DFT results

compound  case  theory  remark  energy relative to the perovskite phase [meV per formula unit]
GdScO3 (ilmenite type)  stress-free  HSE06 on r2SCAN+rVV10 geometries  not checked against measurements; the ilmenite-type cell's phonons weren't tested  286.6
NdScO3 (4H)  stress-free  HSE06 on r2SCAN+rVV10 geometries  not checked against measurements; the 4H hexagonal cell's phonons weren't tested  559.9
NdInO3 (4H)  stress-free  r2SCAN+rVV10  not checked against measurements; the 4H hexagonal cell is probably only metastable; the 4H hexagonal cell's phonons weren't tested  617.1
ilmenite-type BaTiO3  stress-free  HSE06 on r2SCAN+rVV10 geometries  not checked against measurements; the ilmenite-type cell's phonons weren't tested  615.4
ilmenite-type YScO3  stress-free  r2SCAN+rVV10  not checked against measurements; the ilmenite-type cell's phonons weren't tested  271.7
defect pyrochlore KTaO3  stress-free  LDA  not checked against measurements; the defect-pyrochlore cell's phonons weren't tested  344.3
CaHfO3 (4H)  stress-free  HSE06 on r2SCAN+rVV10 geometries  not checked against measurements; the 4H hexagonal cell's phonons weren't tested  500.2
CaZrO3 (4H)  stress-free  r2SCAN+rVV10  not checked against measurements; the 4H hexagonal cell's phonons weren't tested  599.3
DyAlO3 (ilmenite type)  stress-free  LDA  not checked against measurements; the ilmenite-type cell's phonons weren't tested  1034.7
SrGeO3 (4H)  stress-free  HSE06 on r2SCAN+rVV10 geometries  not checked against measurements; the 4H hexagonal cell's phonons weren't tested  35.8
KNbO3 (4H)  stress-free  HSE06 on r2SCAN+rVV10 geometries  not checked against measurements; the 4H hexagonal cell's phonons weren't tested  359.3
defect pyrochlore SrSnO3  stress-free  HSE06 on r2SCAN+rVV10 geometries  not checked against measurements; the defect-pyrochlore cell's phonons weren't tested  1288.8
defect pyrochlore PbZrO3  stress-free  HSE06 on r2SCAN+rVV10 geometries  not checked against measurements; the defect-pyrochlore cell's phonons weren't tested  424.8
4H hexagonal SmScO3  stress-free  r2SCAN+rVV10  not checked against measurements; the 4H hexagonal cell's phonons weren't tested  638.4
CaTiO3 (4H)  stress-free  LDA  not checked against measurements; the 4H hexagonal cell's phonons weren't tested  505.4
SrTiO3 (ilmenite type)  stress-free  GGA-PBEsol  not checked against measurements; the ilmenite-type cell's phonons weren't tested  590.3
4H hexagonal CaSnO3  stress-free  r2SCAN+rVV10  not checked against measurements; the 4H hexagonal cell's phonons weren't tested  518.5
LaLuO3 (ilmenite type)  stress-free  LDA  not checked against measurements; the ilmenite-type cell's phonons weren't tested  422.6
TbScO3 (4H)  stress-free  HSE06 on r2SCAN+rVV10 geometries  not checked against measurements; the 4H hexagonal cell's phonons weren't tested  447.4
AgTaO3 (4H)  stress-free  HSE06 on r2SCAN+rVV10 geometries  not checked against measurements; the 4H hexagonal cell's phonons weren't tested  328.7
LaAlO3 (4H)  stress-free  LDA  not checked against measurements; the 4H hexagonal cell's phonons weren't tested  440.0
PbSnO3 (4H)  stress-free  GGA-PBEsol  not checked against measurements; the 4H hexagonal cell's phonons weren't tested  248.6